{"formula": "zinc selenide", "case": "(110)-oriented surface, slab thickness = 12.0 Å", "xc": "PBE0@PBE", "theoretical minimum direct band gap [eV]": 3.463, "measured": "bulk ZnSe (zincblende, F-43m): band gap = 2.7 eV (298 K)"}
{"formula": "delta′-niobium nitride", "xc": "PBE", "DOS within ~0.2 eV of EF [states/eV per atom]": 0.202, "average Fermi velocity [10⁵ m/s]": 4.674}
{"formula": "Sn2Si3CGe4", "sg": "Cm", "case": "(010) surface, 3.9 Å film", "xc": "PET-OMat-S (machine-learned potential)", "surface energy [J/m²]": 0.59}
{"formula": "HfCoNiSi2", "sg": "C2/m", "case": "neutral Si monovacancy (next to 1 Co, 3 Ni and 1 Si), supercell of 30 atoms", "xc": "PBEsol", "DOS within ~0.4 eV of EF [states/eV per atom]": 0.643}